First-principles data

Compound; System; Method; Result
gas-phase reaction Ru(CO)4(N2) → Ru(CO)4 + N2; -; PBE0-D3(BJ); "Ru-N bond distance to the departing ligand in the reactant complex 2.043 angstrom; total Wiberg-Mayer bond order to the dissociating ligand 0.42; compliance-based force constant of the bond that breaks 151 N/m; net Bader charge on the leaving group in the reactant -0.09 e; electronic dissociation energy with fragments kept at their geometries in the reactant 113 kJ/mol"
gas-phase reaction Ru(CO)3(tBu-dad) → Ru(CO)3 + tBu-dad; tBu-dad: 1,4-di-tert-butyl-1,4-diazabutadiene; PBE0-D3(BJ); "Ru-N bond distance to the departing ligand in the reactant complex 2.073 angstrom; total Wiberg-Mayer bond order to the dissociating ligand 1.09; net Bader charge on the leaving group in the reactant -0.35 e; electronic dissociation energy with fragments kept at their geometries in the reactant 447 kJ/mol"